{"compound": "ordered AgBr0.2I0.8", "space_group": "I4/mmm", "system": "-1% biaxial strain in the (110) plane", "method": "PBEsol", "remark": "without LO-TO splitting", "highest zone-center phonon frequency [cm⁻¹]": 133}
{"compound": "Rb3InH6", "space_group": "Fm-3m", "method": "LDA (VWN)", "mean electron effective mass [electron masses]": 0.32}
{"compound": "ZnCdInPN4", "space_group": "Pc", "method": "r²SCAN+D4", "remark": "doubtful: it includes the strain energy of another functional's geometry", "formation energy [eV per atom]": -0.38}
{"compound": "Ba2CdO3", "space_group": "Immm", "method": "HSE06", "theoretical band gap [eV]": 3.10}
{"compound": "YRu2Ga2C", "space_group": "P4/mmm", "method": "PBEsol", "remark": "without LO-TO splitting", "highest zone-center phonon frequency [cm⁻¹]": 526}
{"compound": "Ca2BiSbO6", "space_group": "R-3", "system": "at 2 GPa", "method": "MN12-L", "theoretical smallest direct gap [eV]": 3.625}
{"compound": "Fe2Sn3Si", "space_group": "I4mm", "method": "r2SCAN", "density of states within about 0.4 eV of the Fermi level [states/eV per atom]": 0.374, "spin polarisation near the Fermi level [%]": -7.86, "highest zone-centre vibration of the computed cell [cm⁻¹]": 274.7, "largest spin moment on one atom [μB]": 2.228, "energy of mixing from FeSi2 and FeSn2 in the P4/mmm structure [meV/atom]": 116.1}
{"compound": "ScAgTe2", "space_group": "R3m", "method": "MACE-MPA-0 (machine-learned potential)", "formation energy [eV per atom]": -0.83}